First-principles data

[PBE] Nb2WVO8 (space group P2/m), fluorine substitutional on oxygen (next to 1 Nb and 2 V), F doping level: 6.25% (remark: doubtful: the cells may differ in a second way, such as a distortion that only some of them made, so their differences needn't come from the stated change): electronic DOS in a window of about ±0.4 eV centered on the Fermi energy = 0.404 states/eV per atom, total spin moment per cell = 0.003 Bohr magnetons, maximum local spin moment = 0.001 Bohr magnetons